Computed values

Q: What does DFT-r2SCAN give for a neutral N vacancy in Li13Zn11N12 (No. 1) (N-rich)?
A: The defect formation enthalpy ΔH_f is 0.16 eV.

Task: estimate the r2SCAN+D4 result for GaSi7Te2 (Cmc21).
Answer: ΔE_f -0.05 eV atom⁻¹